Computed values

MACE-MPA-0 (machine-learned potential) gives a neutral Ge vacancy (site 2 of 2) in SnGe2SiO8 (space group Imm2) (36-atom cell, from the pure elements) a formation energy of 10.49 eV.
DFT (PBE) predicts that a neutral Ti-on-Co antisite (site 2 of 2) in TiMoCo6 (space group P-6m2) (24-atom cell, from the pure elements) has a formation energy of 0.25 eV.
r2SCAN meta-GGA gives a neutral Cu vacancy in Cu2FeGeS4 (space group I-42m) (32-atom cell, from the pure elements) (remark: not the ground state; doubtful: it includes the strain energy of another functional's geometry) a formation energy of 0.77 eV.
PBE+D3(BJ) predicts that a neutral aluminum-on-phosphorus antisite in ordered AlP$_{0.5}$As$_{0.5}$ (space group R3m, #160) (under +1% of biaxial strain in the (0001) plane ({111} on the underlying cubic axes), 64-atom cell, from the pure elements) (remark: doubtful: it includes the strain energy of another functional's geometry) has a formation energy of 4.08 eV.
DFT-LDA gives a neutral oxygen interstitial in CdAs$_2$O$_6$ (space group P$\bar{3}$1m, #162) (27-atom cell, from the pure elements) (remark: doubtful: it includes the strain energy of another functional's geometry) a formation energy of 1.52 eV.
r2SCAN+D4 gives a neutral arsenic vacancy (site 3 of 6) in ordered In$_{0.5}$Ga$_{0.5}$As (space group P3m1, #156) (48-atom cell, from the pure elements) (remark: doubtful: it includes the strain energy of another functional's geometry) a formation energy of 3.16 eV.
DFT (PBEsol) predicts that neutral hydrogen at an interstitial site in hcp Ru (space group P6$_3$/mmc, #194) (36-atom cell, from the pure elements) has a formation energy of 0.15 eV.
SevenNet-0 (machine-learned potential) predicts that a neutral lanthanum vacancy in LaAuGe (space group P6$_3$mc, #186) (24-atom cell, from the pure elements) (remark: doubtful) has a formation energy of 3.19 eV.
PET-OMat-S (machine-learned potential) predicts that a neutral nitrogen vacancy (3-fold site) in YAl$_2$N$_3$ (space group Cmc2$_1$, #36) (36-atom cell, from the pure elements) has a formation energy of 3.74 eV.
DFT (PBEsol) predicts that a neutral germanium vacancy (site 3 of 3) in ordered Ge$_{0.3}$Si$_{0.7}$ (space group R3m, #160) (30-atom cell, Si-rich) (remark: doubtful: it includes the strain energy of another functional's geometry) has a formation energy of 3.59 eV.
PBE+D3 predicts that a neutral gallium-on-phosphorus antisite in ordered Ga$_{0.75}$Al$_{0.25}$P$_{0.25}$As$_{0.75}$ (space group Pm, #6) (32-atom cell, from the pure elements) (remark: doubtful: it includes the strain energy of another functional's geometry) has a formation energy of 2.58 eV.
DFT (PBEsol) predicts that a neutral silicon-on-titanium antisite in ordered Hf$_{0.5}$Ti$_{0.5}$Si$_2$ (space group F222, #22) (36-atom cell, from the pure elements) has a formation energy of 4.05 eV.